Within r²SCAN, ErTaO4 (space group C2/c) (at 600 K) is found to have an upper cut-off frequency enclosing 50% of the integrated spectral thermal conductivity κ(ω) of 70 cm⁻¹ and an upper cut-off frequency enclosing 90% of the integrated spectral thermal conductivity κ(ω) of 384 cm⁻¹.